DFT results

Cd₃Zn₃S₄Se₂ [P1, no. 1] by r2SCAN → unit-cell parameter a 5.679 angstrom, unit-cell parameter b 7.046 angstrom, cell length c 8.117 angstrom
Y₃NbRu₄(110) surface [P4/mmm, no. 123], 9.3 Å thick by HSE06 → vacuum work function 3.70 eV
LiSrBi(100) surface [Pnma, no. 62], 8.1 Å thick by HSE06 → average nearest-neighbor distance ⟨dNN⟩ 2.948 angstrom, distance between the top and bottom atomic planes of the slab 9.915 angstrom, smallest interatomic separation 2.733 angstrom
Pd₂AgZn₆ [P6̄2m, no. 189] by HSE06 → DOS near EF (about ±0.2 eV) 0.234 states/eV per atom
MgBePb2P4 [I-4] by HSE06 → ΔEf -0.10 eV atom⁻¹
CaIn₅O₈ [F4̄3m, no. 216] by r2SCAN+D3(BJ)-ATM → DOS near EF (about ±0.4 eV) 0.101 states/eV per atom
NbRhAu(110) surface [I4mm, no. 107], 11.9 Å thick by WC → vacuum work function 5.02 eV
LaCoC(010) surface [P2₁/c, no. 14], 9.4 Å thick by HSE06 → theoretical band gap 0.00 eV
NbMo₂(001) surface [I4/mmm, no. 139], 14.3 Å thick by optPBE-vdW → surface energy γ 3.66 J/m^2
Nb3S4 [P63/m], Fe substituting for Nb, 1 in 12 by PBEsol → ΔE_sub 2.02 eV
MgCuAs [P3m1, no. 156], V_As⁰ center (next to 6 Cu and 1 Mg), 54-atom supercell by r2SCAN+rVV10 (remark: doubtful: the average over energy may be far from the value at the Fermi level itself, and can even change the other way) → DOS near EF (about ±0.4 eV) 0.129 states/eV per atom
BaGeOsO6 [P312], (11-20) surface, 5.2 Å film by HSE06 → CBM depth below vacuum 3.28 eV
Mn₂CoAl(110) surface [P4mm, no. 99], 8.0 Å thick by PBEsol (remark: doubtful) → surface energy γ 2.54 J/m^2
NbS2 [R3m], sheet, 1 layer by HSE06+D3(BJ) (remark: doubtful: it includes the strain energy of another functional's geometry) → ΔEf -1.04 eV atom⁻¹
Rb₂PdBr₄Cl₂ [I4/mmm, no. 139] by rev-vdW-DF2 → CBM effective mass 0.59 m₀
MgVO₂ [I4₁/amd, no. 141], Ca_Mg center, substituted fraction x = 1/8 by SOGGA11-X → theoretical maximum gap around the Fermi energy 4.950 eV, theoretical electronic gap between occupied and empty levels 4.950 eV, M_tot per cell 0.000 μB, highest spin moment of any atom 2.637 μB
MgCdZn₄O₆ [C2/m, no. 12] by MACE-MPA-0 (machine-learned potential) → cell volume per atom 10.7 A^3/atom
Cs₂MgBr₃Cl [Immm, no. 71] by PBEsol → ε∞ (isotropic average) 3.031, direction-averaged n(0) 1.741
Cs₂LiCrBr₆(101̄0) surface [P3̄m1, no. 164], 6.4 Å thick by PBEsol → total magnetic moment per atom 0.30 μB per atom
Cu₂TiTe₃ [P2₁/m, no. 11], ultrathin sheet, 1L by r2SCAN+D3(BJ) → theoretical band gap 0.00 eV
LaZnSi(112̄0) surface [P6₃/mmc, no. 194], 4.2 Å thick by r2SCAN → vacuum work function 3.27 eV
ScZr3Sn2 [P-4m2], Sb substituting for Sn, 1 in 8 by PBEsol → DOS near EF (about ±0.4 eV) 0.871 states/eV per atom
HgSn3SbAs [P21/m], (010) surface, 6.1 Å film by MACE-MPA-0 (machine-learned potential) → surface energy γ 0.28 J/m^2
Mg₁₄GaSn [P4/mmm, no. 123] by r2SCAN → DOS near EF (about ±0.4 eV) 0.380 states/eV per atom